DFT results

r²SCAN+rVV10 gives the reaction O-H* + Al(iBu)3 → O-Al(iBu)2* + isobutane (first ligand exchange) on α-cristobalite SiO2(101) with 4.9 single silanols per nm² (1.63 nm² cell) (remark: not checked against measurements) a reactant adsorption energy (negative if bound) of -1.47 eV, a reaction energy with reactants and products at infinite separation of -2.66 eV, a reaction energy from separated reactants to separated products at the most favorable site found of -2.97 eV, a reaction energy from isolated reactants to adsorbed products (before desorption) of -2.98 eV and a gaseous product desorption energy of 0.33 eV.
rev-vdW-DF2//r²SCAN+rVV10 gives the etch step (*Si)SiBr3 + Br2(g) → *SiBr + SiBr4(g) (Br2 breaking the last Si-Si back bond; once the site has reacted with 2 HBr) on (2×1)-reconstructed Si(100) surface with each dimer atom capped by a single H (1.18 nm² slab model) (remark: not checked against measurements) a reactant adsorption energy (negative if bound) of -0.38 eV.
RPBE//r²SCAN+rVV10 gives the ligand transfer F* + GeCl4 → Cl* + GeFCl3, which hands Cl to a top Si atom (originally bonded to 3 N and 1 F) on F/NH-terminated β-Si3N4(0001) (6.0 F/nm², 6.0 NH/nm²) (A = 1.50 nm² per surface cell) (remark: not checked against measurements) an adsorption energy before reaction (negative if bound) of 0.23 eV, a ΔE (separated reactants → separated products) of 0.79 eV, a reaction energy from the separated reactants to the adsorbed products, before desorption of 1.14 eV and an E_des of the gaseous product of -0.35 eV.
RPBE//r²SCAN+rVV10 predicts that the etch step (*Ge)GeH2F + H(g) → *Ge• + GeH3F(g) (H• breaking the last Ge-Ge back bond) on Ge(111) with one H on each top Ge atom (A = 1.25 nm² per surface cell) (remark: not checked against measurements) has an adsorption energy before reaction (negative if bound) of 0.03 eV, a ΔE (separated reactants → separated products) of -1.41 eV, a reaction energy from the separated reactants to the adsorbed products, before desorption of -1.28 eV and an E_des of the gaseous product of -0.13 eV.